Simulation summary

Within DFT (r2SCAN), Ti₅Si₃ (pentatitanium trisilicide) (space group P6₃/mcm) (Mn₅Si₃-type, uniaxial tension along [101̄0], other stress components relaxed) is found to have an interatomic distance of the most elongated Ti-Si neighbor pair at 12.5% strain in tension of 2.873 Å, an interatomic distance of the most elongated Ti-Si neighbor pair at 15% strain in tension of 2.952 Å and an interatomic distance of the most elongated Ti-Si neighbor pair at 17.5% strain in tension of 3.035 Å.